Simulation summary

At the HSE06 on r2SCAN geometries level, an O atom (neighbours Ga at 1.89 Å (which has 4 O), In at 2.05 Å (5 O), In at 2.22 Å (5 O); 1.94 Å from the defect) at an O vacancy holding one H (charge -1; as H on metal; the missing O was bonded to 2 In and 1 Ga; nearest metals Ga at 2.1 Å, Ga at 2.3 Å, In at 2.6 Å, In at 2.8 Å and In at 3.5 Å) in a-InGaZnO4 (remark: such values missed their lab check; a learned potential made the glass; it may ionize in a larger cell; metals trap two of the electrons, and in HSE06 such forms are almost never as stable as charge +1) shows a C_Q(¹⁷O) of 5.11 MHz and a ηQ of 0.33.